Calculated properties

DFT (PBE) predicts that Zr3BeB5 [P-62m] has a theoretical band gap Eg of 0.00 eV. HSE06 hybrid DFT predicts that SnGe2Si [I-42d] has a theoretical band gap Eg of 0.97 eV.